tetragonal HgCd4SeTe4 (space group I-4), -1.2% uniaxial strain along [110] by DFT (PBEsol) -> energy relative to the unstrained cell 0.479 meV/atom, uniaxial stress, positive in tension -0.385 GPa
orthorhombic AlB2N3 (space group Imm2), +1% biaxial strain in the (010) plane by optB88-vdW -> energy relative to the unstrained cell 3.103 meV/atom, mean in-plane stress, positive in tension 6.519 GPa
tetragonal Ag2Mg2Ca (space group I4/mmm), +2% biaxial strain in the (100) plane by PET-OMat-S (machine-learned potential) -> energy relative to the unstrained cell 0.606 meV/atom, mean in-plane stress, positive in tension 0.172 GPa
tetragonal Cs2GeCl5I (space group I4mm), +0.75% biaxial strain in the (110) plane by r2SCAN meta-GGA -> energy relative to the unstrained cell 0.203 meV/atom, mean in-plane stress, positive in tension 0.129 GPa
cotunnite HfO2 (space group Pnma), +1.2% biaxial strain in the (001) plane by MS-B86bl -> energy relative to the unstrained cell 3.364 meV/atom, mean in-plane stress, positive in tension 4.784 GPa
orthorhombic NbHfCo4Si4 (space group Cmmm), +0.8% uniaxial strain along [100] by MACE-MPA-0 (machine-learned potential) -> energy relative to the unstrained cell 0.707 meV/atom, uniaxial stress, positive in tension 2.125 GPa
orthorhombic yttrium monoaluminate (YAlO3) (space group Imma), -1% uniaxial strain along [100] by PET-MAD-S 1.6 (machine-learned potential) -> energy relative to the unstrained cell 1.143 meV/atom, uniaxial stress, positive in tension -3.668 GPa
dehydroxylated pyrophyllite (Al2Si4O11) (space group P-1), +1.5% uniaxial strain along [010], other dimensions held by r2SCAN+D3(BJ) -> energy relative to the unstrained cell 1.867 meV/atom, uniaxial stress, positive in tension 3.158 GPa